Calculated properties

At the r²SCAN+rVV10 level, H2O adsorbed on a full inhibitor layer of butyltrihydroxysilane (bound by Si(nBu)(OH)3 + OH* → SiC4H11O3* + H2O; 4.2 per nm²) on amorphous HfO2 with 6.7 OH per nm² (1.19 nm² cell) (remark: this method missed its lab check on layers' densities and losses; one patch of a glass that a learned potential made; the reference surface relaxed to a lower form) shows a non-dissociative adsorption energy (negative if bound) of -0.88 eV.
According to HSE06-D3(BJ)//r²SCAN+rVV10, the reaction AlH3(NMe3) → AlH3* + NMe3 (AlH3(NMe3) = trihydrido(trimethylamine)aluminium) at a full inhibitor layer of (dimethylamino)trimethylsilane (bound by SiMe3(NMe2) + H* → SiC3H9* + C2H7N; 2.8 per nm²) on a-SiO2 slab with 4.1 surface OH per nm² (1.45 nm² cell) (remark: not checked against measurements; from a constrained structure, not a true saddle; one patch of a glass that a learned potential made; the products lie above the transition state; the slab has a lower form) has a transition-state energy referenced to the reactants at infinite separation of 0.09 eV and a transition-state destabilization by the inhibitor (positive if raised), inhibited minus uninhibited surface at their respective best sites of 0.47 eV.
At the transition-state theory on r²SCAN+rVV10 level, the reaction MoCl5 → MoCl4* + Cl* at a full inhibitor layer of aniline (bound by aniline → C6H6N* + ½ H2; 3.3 per nm²) on bare Ru(10-10) surface (0.92 nm² cell, gas at 10 Pa) (remark: not checked against measurements; each molecule is taken to wait as the bound ion; its electronic state is in doubt; r2SCAN+rVV10's magnetism here may be an artefact; the adsorbed precursor is ionized, so this holds only at about one per cell; the inhibitors move aside, over an unknown barrier; the product can fall back, so it assumes a further step that takes 1 s; with estimated vibrations) shows a log10 of the net rate per site in s⁻¹ at 250 °C, ignoring competing reactions of -10.0, a log10 of the net rate per site in s⁻¹ at 400 °C, ignoring competing reactions of -8.2 and a log10 of the net rate per site in s⁻¹ at 550 °C, ignoring competing reactions of -7.9.
At the r²SCAN+rVV10 level, MoO2Br2 adsorbed on a full inhibitor layer of aniline (bound by aniline → C6H6N* + ½ H2; 2.7 per nm²), less one molecule per cell, on bare W(110) (1.48 nm² cell) shows a closest approach of the molecule's Mo to any surface W atom of 2.54 angstrom, a closest approach of the molecule's O to any surface W atom of 2.04 angstrom, a height of the precursor Mo atom above the topmost heavy atom of the undisturbed layer of -0.3 angstrom and a Bader charge of the adsorbate of -2.12 e.
At the transition-state theory on rev-vdW-DF2//r²SCAN+rVV10 level, the reaction C3H9Si* → CH3* + C2H6Si* at a full inhibitor layer of chlorotrimethylsilane (bound by SiMe3Cl → SiC3H9* + Cl*; 2.0 per nm²) on bare Mo(110) surface (1.54 nm² cell) (remark: r2SCAN+rVV10 missed its lab check on layers' densities and losses; faster ways of decomposing weren't searched; the product can fall back, so it assumes a further step that takes 1 s; the products may lie far above their lowest places; with estimated vibrations) shows a log10 of the net rate per site in s⁻¹ at 150 °C, ignoring competing reactions of -0.4, a log10 of the net rate per site in s⁻¹ at 250 °C, ignoring competing reactions of -0.4, a log10 of the net rate per site in s⁻¹ at 350 °C, ignoring competing reactions of -0.4 and a log10 of the net rate per site in s⁻¹ at 450 °C, ignoring competing reactions of -0.4.
According to transition-state theory on optB88-vdW//r²SCAN+rVV10, tetrakis(dimethylamido)hafnium adsorbed on a full inhibitor layer of (3-aminopropyl)triethoxysilane (bound by APTES → SiC9H22NO3* + H*; 1.7 per nm²), less one molecule per cell, on amorphous Si3N4 with 4.3×10¹⁴ cm⁻² NH2 and 4.3×10¹⁴ cm⁻² NH (1.16 nm² cell) (remark: not checked against measurements; one patch of a glass that a learned potential made; the slab has a lower form; with estimated vibrations) has a log10 of the rate coefficient for molecular desorption in s⁻¹ at 150 °C of 11.4.
According to HSE06-D3(BJ)//r²SCAN+rVV10, the reaction O-H* + Ru(EtCp)(dmpd) → O-Ru(EtCp)* + Hdmpd (Ru(EtCp)(dmpd) = (2,4-dimethylpentadienyl)(ethylcyclopentadienyl)ruthenium) on m-ZrO2(-111) hydroxylated with 4.5 bridging OH nm⁻² (1.33 nm² cell) (remark: not checked against measurements) has a reaction energy from the separated reactants to the adsorbed products of -0.54 eV, a net reaction energy with reactants and products at infinite separation of 0.18 eV and a desorption energy of the gaseous by-product of 0.72 eV.
According to transition-state theory on optB88-vdW//r²SCAN+rVV10, the reaction [C8H17O3P]H* + HfCp(NMe2)3 → [C8H17O3P]Hf(C5H5)(NMe2)2* + HNMe2 (HfCp(NMe2)3 = (cyclopentadienyl)tris(dimethylamido)hafnium) at a full inhibitor layer of octylphosphonic acid (bound by OctPO3H2 → PC8H18O3* + ½ H2; 5.4 per nm²), less one molecule per cell, on bare Cu(111) surface (1.48 nm² cell, gas at 10 Pa) (remark: not checked against measurements; a structure isn't fully relaxed; from a constrained structure, not a true saddle; the final products' energy is unknown; the reference layer relaxed to a lower form; the top may be a constrained point on the way into the layer; with estimated vibrations) has a log10 of the net rate per site in s⁻¹ at 150 °C, ignoring competing reactions of -42.6, a log10 of the net rate per site in s⁻¹ at 250 °C, ignoring competing reactions of -35.0 and a log10 of the net rate per site in s⁻¹ at 350 °C, ignoring competing reactions of -29.8.
At the optB88-vdW//r²SCAN+rVV10 level, the reaction Ru(chd)(CO)3 → Ru(chd)(CO)2* + CO* (Ru(chd)(CO)3 = tricarbonyl(1,3-cyclohexadiene)ruthenium) on distorted bare cubic TaN(100) surface (1.54 nm² cell) (remark: not checked against measurements; a structure isn't fully relaxed; its electronic state is in doubt; the ideal slab's distortion is peculiar to this cell) shows a ΔE_rxn (separated reactants → adsorbed products, surface annealed) of -2.58 eV.
According to r²SCAN+rVV10, the reaction Ru(tmm)(CO)3 → Ru(tmm)(CO)2* + CO (Ru(tmm)(CO)3 = tricarbonyl(trimethylenemethane)ruthenium) at a full inhibitor layer of butanethiol (bound by BuSH + OH* → C4H9S* + H2O; 5.7 per nm²) on wz-CoO(0001) with 5.7 bridging OH nm⁻², as a model of the native oxide on cobalt (1.40 nm² cell) (remark: not checked against measurements; a structure isn't fully relaxed; from a constrained structure, not a true saddle) has a transition-state energy referenced to the reactants at infinite separation of 7.44 eV, an activation energy from the adsorbed state of 7.82 eV and a transition-state destabilization by the inhibitor (positive if raised), inhibited minus uninhibited surface at their respective best sites of 6.75 eV.
According to ωB97M-V//r²SCAN+rVV10, the reaction GaCl3 → GaCl2* + Cl* at a full inhibitor layer of aniline (bound by aniline + OH* → C6H6N* + H2O; 4.5 per nm²), less one molecule per cell, on a-Al2O3 slab with 7.2 surface OH per nm² (1.11 nm² cell) (remark: not checked against measurements; one patch of a glass that a learned potential made; the slab has a lower form) has a reaction energy from the separated reactants to the adsorbed products of -1.76 eV.
According to r²SCAN+rVV10, the reaction [C4H9S]* + Hf(NMe2)4 → NMe2* + [C4H9S]Hf(NMe2)3 (Hf(NMe2)4 = tetrakis(dimethylamido)hafnium) at a full inhibitor layer of butanethiol (bound by BuSH → C4H9S* + H*; 2.5 per nm²), less one molecule per cell, on clean (100) surface of TiC (1.21 nm² cell) (remark: not checked against measurements; from a constrained structure, not a true saddle) has a transition-state energy referenced to the reactants at infinite separation of -0.58 eV.
According to transition-state theory on rev-vdW-DF2//r²SCAN+rVV10, the reaction N-H* + MoO2Cl2 → N-MoOCl2(OH)* at a full inhibitor layer of butanethiol (bound by BuSH + NH2* → C4H9S* + NH3; 3.4 per nm²), less one molecule per cell, on silicon (100)-(2×1) surface in which every dimer carries one NH2 group and one hydrogen atom (NH2 always on the same side of the row) (1.18 nm² cell, gas at 10 Pa) (remark: not checked against measurements; with estimated vibrations) has a decadic logarithm of the rate coefficient in s⁻¹ for reaction out of the adsorbed state at 400 °C of -3.1.
According to transition-state theory on optB88-vdW//r²SCAN+rVV10, Mo(CO)6 adsorbed on a full inhibitor layer of 1,2,4-triazole (bound by triazole → C2H2N3* + ½ H2; 5.6 per nm²) on clean (100) surface of TiN (1.78 nm² cell, gas at 10 Pa) (remark: not checked against measurements; with estimated vibrations) has a log10(equilibrium coverage) of the molecularly adsorbed species at 250 °C, as a fraction of sites and with reactions neglected of -6.2.
According to transition-state theory on optB88-vdW//r²SCAN+rVV10 (no better than guessing on published processes), the initial uptake of bis(ethylbenzene)molybdenum with no inhibitor on Cl/Si(100)-(2×1) (1 Cl per dimer atom) vs a-SiO2 (OH density 4.1 nm⁻²) (precursor at 10 Pa) (remark: r2SCAN+rVV10 missed its lab check on sticking probabilities; first steps on ideal surfaces, not a film's selectivity; one patch of a glass that a learned potential made; the limits are for a further step that takes 1 s or no time; the slab has a lower form; this approach missed its lab check on selectivity; uptake on Cl-terminated Si is rough; uptake on SiO2 is rough) has a lower limit on log10 of the uptake rate on Cl-terminated Si normalized to that on SiO2 at 150 °C of -17.7, a lower limit on log10 of the uptake rate on Cl-terminated Si normalized to that on SiO2 at 250 °C of -13.7, a lower limit on log10 of the uptake rate on Cl-terminated Si normalized to that on SiO2 at 350 °C of -11.7, an upper bound on log10 of the ratio of the uptake rate on Cl-terminated Si to that on SiO2 at 150 °C of 3.2, an upper bound on log10 of the ratio of the uptake rate on Cl-terminated Si to that on SiO2 at 250 °C of -9.4 and an upper bound on log10 of the ratio of the uptake rate on Cl-terminated Si to that on SiO2 at 350 °C of -5.9.
According to transition-state theory on HSE06-D3(BJ)//r²SCAN+rVV10, the reaction O-H* + Ru(EtCp)2 → O-Ru(EtCp)* + EtCpH (Ru(EtCp)2 = bis(ethylcyclopentadienyl)ruthenium) at a full inhibitor layer of (dimethylamino)trimethylsilane (bound by SiMe3(NMe2) + H* → SiC3H9* + C2H7N; 2.7 per nm²), less one molecule per cell, on amorphous MoO3 with 4.1 OH/nm² (model of the native oxide on Mo) (1.46 nm² cell, gas at 10 Pa) (remark: not checked against measurements; a lower path may exist; from a constrained structure, not a true saddle; one patch of a glass that a learned potential made; with estimated vibrations) has an Arrhenius activation energy at 250 °C, relative to the adsorbed state of 2.88 eV, a decadic logarithm of the rate coefficient in s⁻¹ for reaction out of the adsorbed state at 250 °C of -14.5, a common logarithm of the rate coefficient for the reverse process (per second) at 250 °C of -1.8 and a log10 of the reaction probability at 250 °C of -23.3.
At the transition-state theory on HSE06-D3(BJ)//r²SCAN+rVV10 level, the reaction O-H* + HfCl4 → O-HfCl3* + HCl on Si-OH/Ge-H-terminated Si0.5Ge0.5(100), every dimer having OH on its Si and H on its Ge, on alternate sides of the row (1.22 nm² cell, gas at 10 Pa) (remark: not checked against measurements; one random arrangement of the alloy) shows an E_A (Arrhenius) for volatile product desorption at 250 °C of 0.39 eV and a log10 of the rate coefficient for desorption of the gaseous product in s⁻¹ at 250 °C of 11.8.
According to r²SCAN+rVV10, the reaction Ru(dmpd)* + H2 → RuH* + Hdmpd on Cu2O(100) with 5.6 bridging OH per nm² (a model of copper's native oxide), carrying the product of O-H* + Ru(dmpd)2 → O-Ru(dmpd)* + Hdmpd (1.43 nm² cell) (remark: the precursor's own reaction is doubtful; the reference surface relaxed to a lower form) has a q_Bader of the reacting Ru atom at the transition state of 0.79 e.